DFT results

ωB97M-V//ωB97X-D3(BJ) gives the gas-phase dissociative ionization e⁻ + WF6(NHMe2) → WF5(NHMe2) + F⁺ + 2 e⁻ (remark: not checked against measurements) a thermochemical threshold at 0 K of 21.23 eV.
LAK on r2SCAN geometries predicts that an O atom (bonded to 1 Ga and 2 Zn; 1.78 Å from the defect) at interstitial H (charge +1; as a hydroxyl; nearest metals Ga at 2.4 Å, Zn at 2.6 Å, In at 2.6 Å, Ga at 2.7 Å and Zn at 2.9 Å) in non-crystalline In–Ga–Zn oxide with [In]:[Ga]:[Zn] = 1:3:2 (remark: such values missed their lab check; a learned potential made the glass) has a C_Q(¹⁷O) of -3.25 MHz.
rev-vdW-DF2 predicts that C2H2 on clean Ir(111) (coverage 0.98 per nm², intact) (remark: the same calculation in r2SCAN+rVV10 missed its lab check) has a ΔE_ads (negative means binding) of -2.92 eV.
r2SCAN+rVV10 gives SiH2 adsorbed on a bare TiSi2 (C54) (001) slab (coverage 0.64 per nm², intact) (remark: the thin slab distorts; the surface is metastable, as it has a lower form) a Φ(with adsorbate) − Φ(without adsorbate) of 0.05 eV.
RPBE//rev-vdW-DF2 gives CH3NH* → CH3N* + H* on Mo(111) an E_TS − E_IS, with the adsorbed reactant as initial state of 1.07 eV.
rev-vdW-DF2 gives atomic C adlayer on Al-terminated Al3Ta(110) (1.4 nm² cell) (remark: the surface itself rearranges; lies above a mixture of thinner and denser layers in rev-vdW-DF2) a φ (coverage 2.2 nm⁻²) of 4.05 eV, a mean Bader charge per adsorbate at 2.2 per nm² of -2.43 e, a φ (coverage 4.3 nm⁻²) of 4.20 eV, a φ (coverage 6.5 nm⁻²) of 4.28 eV, a mean Bader charge per adsorbate at 6.5 per nm² of -2.52 e and a φ (coverage 8.6 nm⁻²) of 4.21 eV.
HSE06 gives a Zn atom (bonded to 4 O at 1.93 to 2.13 Å; 4.1 Å from the defect's centre; 3.2 Å into the amorphous InGaZnO4 from the interface) at a Ga vacancy with added H (charge 0; 2.8 Å into the amorphous InGaZnO4 from the interface) in a stack of a-SiO2/a-InGaZnO4 stack (remark: one small model of the interface; includes a wider rearrangement of the stack) an IAO atomic charge of zinc in the electronic ground state of 1.53 e.
LAK on r2SCAN geometries gives an O atom (bonded to 2 In and 1 Ga; 3.84 Å from the defect) at an O vacancy holding one H (charge +1; as H on metal; the missing O was bonded to 3 In; nearest metals In at 2.1 Å, In at 2.1 Å, In at 2.1 Å, Ga at 3.5 Å and In at 3.8 Å) in amorphous In-Ga-Zn oxide (In:Ga:Zn = 3:1:1) (remark: such values missed their lab check; a learned potential made the glass) a C_Q(¹⁷O) of 4.81 MHz.
a collision-limit estimate on PBE0-D3(BJ) predicts that the gas-phase reaction V(NtBu)(NMe2)3 → V(NtBu)(NMe2)2 + NMe2 (remark: not checked against measurements) has a common logarithm of an upper bound on the high-pressure-limit rate constant in s⁻¹ at 200 °C of -9.0, a common logarithm of an upper bound on the high-pressure-limit rate constant in s⁻¹ at 300 °C of -3.8 and a common logarithm of an upper bound on the high-pressure-limit rate constant in s⁻¹ at 400 °C of -0.2.
r2SCAN+rVV10 predicts that an interstitial S atom inside a free-standing 2H-MoS2 monolayer at −2% biaxial strain has a ground-state charge for electron chemical potential at midgap of 0.00 e.
ωB97M-V//PBE0-D3(BJ) gives the gas-phase reaction HfF4(NCMe) → HfF4 + MeCN (NCMe: acetonitrile) (remark: not checked against measurements) a bond strength as the dissociation enthalpy at T = 298 K of 75.8 kJ/mol, a ΔG (298 K, 1 bar) of 37 kJ/mol, a ΔG (500 K, 1 bar) of 9 kJ/mol and a ΔG (700 K, 1 bar) of -20 kJ/mol.
r2SCAN molecular dynamics predicts that one impact of a neutral 15 eV Ar atom on clean Si(100)-p(2×2) with buckled dimers (incident along the normal, aimed at a point 0.1 Å from the highest Si atom, on a line that passes 0.10 Å from Si at the top and 1.82 Å from Si 1.4 Å below the top, slab at 0 K, depths below the host's highest atom, negative above it) (remark: one trajectory, not a mean) has an E_kin,proj(t = 74.3 fs) of 0.28 eV, an E_kin,proj(t = 114.9 fs) of 0.24 eV, an E_kin,proj(t = 198.9 fs) of 0.54 eV, an E_kin,proj(t = 267.9 fs) of 0.78 eV, an E_kin,proj(t = 366.9 fs) of 0.82 eV and an E_kin,proj(t = 432.9 fs) of 0.80 eV.
HSE06 on r2SCAN geometries gives an O atom (bonded to 1 In, 2 Ga and 1 Zn at 1.84 to 2.44 Å) in non-crystalline In–Ga–Zn oxide with [In]:[Ga]:[Zn] = 2:1:1 (defect-free, quenched sample 2) (remark: such values missed their lab check; a learned potential made the glass) a C_Q(¹⁷O) of -3.55 MHz.
r2SCAN-D4//ωB97X-D3(BJ) gives gaseous WCl(NH2) (name: amidochlorotungsten) (remark: not checked against measurements; a ground state's spin is unsure) a vertical ionization potential of 7.77 eV, a first adiabatic ionization energy of 7.20 eV, an electron affinity (vertical) of 0.82 eV and an AEA of 0.93 eV.
scalar-relativistic PBE0 predicts that an isolated neutral I–Bi atom pair (lowest electronic state found, spin-unrestricted) (remark: unlike r2SCAN's) has a number of unpaired electrons (n_α − n_β) at r = 0.6 Å of 2 and a number of unpaired electrons (n_α − n_β) at r = 0.7 Å of 6.
transition-state theory on r2SCAN+rVV10 predicts that the reaction ZrCl4 → ZrCl3* + Cl* at a full inhibitor layer of aniline (bound by aniline → C6H6N* + ½ H2; 2.0 per nm²) on pristine W(110) (1.48 nm² cell, gas at 10 Pa) (remark: not checked against measurements; no saddle was found; other bonds change too; the product can fall back, so it assumes a further step that takes 1 s; the products lie above the transition state; the reference layer relaxed to a lower form; with estimated vibrations) has a log10 of the net rate per site in s⁻¹ at 150 °C, ignoring competing reactions of -1.1, a log10 of the net rate per site in s⁻¹ at 250 °C, ignoring competing reactions of -0.9 and a log10 of the net rate per site in s⁻¹ at 350 °C, ignoring competing reactions of -0.7.
r2SCAN+rVV10 predicts that the band of the bend of OH bonded to two Hf (mixed with the Hf-O stretch of OH bonded to two Hf; the 5th highest in wavenumber of 5 such; one mode per cell) at the reacting site after the step (O)2HfCl2* + H2O → (O)2HfCl(OH)* + HCl (earlier: HfCl4 binds at O-H and loses Cl as HCl, then the grafted group loses Cl as HCl to another O-H) on hydroxylated (-111) surface of monoclinic HfO2 with 2.3 terminal OH/nm² and 2.3 bridging OH/nm² (1.3 nm² cell) (remark: not checked against measurements; the product may have lower forms) has an out-of-plane IR intensity per cell of 76 km/mol.
r2SCAN-D4/SMD//B3LYP-D4 with 12 explicit outer waters gives the reaction [WO(C2O4)(OH)2(H2O)](aq) ⇌ [WO2(C2O4)(OH)(H2O)]⁻(aq) + H⁺(aq) (ligand, in any protonation state: oxalate) (remark: the same calculation in ωB97M-V/SMD missed its lab check; the method's mean absolute error on like measurements is 2.6 log units; a species often fell apart among outer waters; a structure keeps a stray imaginary mode) a pKa value at 25 °C of -2.7.
r2SCAN+rVV10 gives Zr impurity replacing Hf at the 180° DW on (100) in the polar o-phase (Pca2_1) of Hf0.5Zr0.5O2 (with the tetragonal pattern kept and the polar layers in register, cations ordered in planes that alternate along c, charge 0, defect at (0, 0, 0) of the non-polar parent's cell, one defect per 51 Å² of wall) (remark: not checked against measurements; the fixed cell favours places midway through a step) a defect-to-DW binding energy (positive means attraction) of 0.008 eV.
HSE06 predicts that SrHgPb (P63mc) (r2SCAN structure) has an average carrier speed at the Fermi level of 6.32 ×10⁵ m/s.
HSE06 on r2SCAN+rVV10 geometries gives Sc-doped layered hexagonal GaN (4.17% of cation sites, layers held flat) (stress-free, one quasi-random Ga46Sc2N48 cell) (remark: this method missed its lab check) a computed E_g (counting any defect levels) of 2.76 eV.
PBE0-D3(BJ) gives the gas-phase reaction Ta(NtBu)Et3 → Ta(NtBu)Et2 + Et a bond strength as the dissociation enthalpy at T = 298 K of 299.9 kJ/mol and a reaction entropy change at 298 K, 1 bar of 176 J/(mol K).
binary-encounter-Bethe (BEB) theory on Hartree-Fock orbitals with an ωB97M-V threshold predicts that gaseous ZnCl(OH) (name: chloro(hydroxo)zinc) (remark: not checked against measurements) has a maximum total ionisation cross section by electron impact of 7.63 Å² and an incident electron energy at maximum ionization cross section of 84 eV.
r2SCAN+rVV10//rev-vdW-DF2 predicts that the reaction H2O* → OH* + H* on Si-terminated CoSi2(111) precovered with 10.8 O per nm² (1.12 nm² cell) (remark: the same calculation in rev-vdW-DF2 missed its lab check on clean surfaces' barriers; the surface itself rearranges; the layer rearranges into a lower form than its reference; the layer has a lower arrangement that the search missed; the barrier may be too high, as the path starts above the reactants' lowest state; counts from the reactant's rearranged layer; the top may be too high, as its layer is in a higher form than the reactant's; may include a further rebuilding of the surface) has an E_TS − E_IS, with the adsorbed reactant as initial state of 1.66 eV.
RPBE//rev-vdW-DF2 predicts that the reaction NbCp(CO)4* → Nb(CO)4* + (Cp)* on Si-terminated NbSi2(10-12) (remark: the barrier may be far too high, as the path may not begin at the reactant's lowest pose; the reactant is unbound in this method, so this means little) has an E_TS − E_IS, with the adsorbed reactant as initial state of 1.07 eV.
rev-vdW-DF2 gives the reaction Zn(C2H5)* → Zn* + C2H5* on Co(0001) a length of the breaking Zn-C bond in the transition state of 2.17 Å, an abs(ν_imag) at the TS, rigid slab of 131 cm-1, a transition-state net Bader charge of the adsorbate of 0.03 e and a zero-point energy correction to the forward activation energy of -0.06 eV.
PBEsol predicts that monolayer NbOBr2 (NbOI2 type) (at +2% biaxial strain, relaxed from a polar start) (remark: the same calculation in r2SCAN+rVV10 missed its lab check) has a polar displacement of the metals along the metal-oxygen chain axis of 0.169 Å.
harmonic transition-state theory on r2SCAN+rVV10//rev-vdW-DF2 predicts that the reaction CH3N(C)CH2CH2N(CH3)CH3* → CH3N(C)CH2CH2N(CH2)CH3* + H* on Al/Ni-terminated NiAl(110) (remark: the same calculation in rev-vdW-DF2 missed its lab check on barriers) has a 200 °C forward rate constant, log10(k/s⁻¹) of -0.3, a 300 °C forward rate constant, log10(k/s⁻¹) of 2.0, a 400 °C forward rate constant, log10(k/s⁻¹) of 3.6 and a log10 of the reverse reaction rate per site in s⁻¹ at unit coverages and 300 °C of 4.3.
r2SCAN+rVV10 predicts that a single Ru adatom on Cu(111) with Pd in a quarter of its top layer (remark: the added element's arrangement is assumed) has a minimum adatom–Cu distance in the ground-state adsorption geometry of 2.40 Å, an elevation above the unadsorbed surface's outermost atom at the energetically lowest site of 1.76 Å, a net atomic charge from Bader analysis at the most stable site of 0.16 e and an abs(m_s) of the adatom from Hirshfeld partitioning, lowest-energy adsorption site of 2.63 μB.
r2SCAN+rVV10 predicts that a Br atom (bonded to 3 Ru of the surface) of reacted HBr (split into Br (on Ru) and H (on Ru)) on Ru(0001), with a quarter layer of O in hcp hollows (2×2) (coverage 0.99 per nm²) (remark: other products may be lower) has a Br–Ru bond length to the surface of 2.60 Å and a height z (z = 0 at the top heavy atom of the adsorbate-free surface) of 1.0 Å.
rev-vdW-DF2 gives substitutional defect Nb_Hf in an unsupported 1T-HfS2 sheet one monolayer thick (remark: such values missed their lab check) an ε(−1/−2) − E_v of 1.62 eV, an E_c − ε(−1/−2) of -0.39 eV and a CTL (-1/-2) w.r.t. vacuum of -4.90 eV.
transition-state theory on ωB97M-V//PBE0-D3(BJ) predicts that the gas-phase reaction ZnH(SiH3) → Zn + SiH4 (remark: not checked against measurements; spin-contaminated) has a common logarithm of the unimolecular rate coefficient in the high-pressure limit (s⁻¹), 200 °C of -16.5, a common logarithm of the unimolecular rate coefficient in the high-pressure limit (s⁻¹), 300 °C of -11.2 and a common logarithm of the unimolecular rate coefficient in the high-pressure limit (s⁻¹), 400 °C of -7.5.